First-principles data

formula	space group	method	optical reflectivity R at 450 nm [%]	optical reflectivity R at 550 nm [%]	optical reflectivity R at 633 nm [%]	optical reflectivity R at 650 nm [%]
nickel platinum silicide (Ni₂PtSi)	No. 123	DFT-r2SCAN	62	65	68	68
BaSrLa₂ intermetallic	No. 99	DFT-r2SCAN	61	63	65	65
SrPdSn intermetallic	No. 62	DFT-r2SCAN	47	44	49	51
Ta₂Ru₅Rh intermetallic	No. 55	DFT-r2SCAN	64	52	57	58
cerium yttrium copper silicide (CeYCu₂Si₂)	No. 164	DFT-r2SCAN	34	47	54	54
GaSiP₃	No. 62	DFT-r2SCAN	47	46	44	44
Sc₃Ru₃Ge₂P	No. 189	DFT-r2SCAN	46	47	50	50
calcium gold silicide (Ca₃Au₇Si₂)	No. 10	DFT-r2SCAN	52	56	58	58
Ca₃Ag₈Al intermetallic	No. 160	DFT-r2SCAN	60	70	75	76
C15 PrFe₂	No. 227	DFT-r2SCAN	54	57	61	60
Zr3Se4	P63/m	r2SCAN+rVV10	28	28	28	29
Hf₆C₅O	No. 12	DFT-r2SCAN	33	30	29	30
Y₆As₂PS₃	No. 12	DFT-r2SCAN	24	16	5	3
SrAu2In6	P4/mmm	DFT-r2SCAN	80	82	82	82
La₂MgRu₂ intermetallic	No. 15	DFT-r2SCAN	53	51	52	52
Hf4AgIn	Cmmm	DFT-r2SCAN	51	51	55	55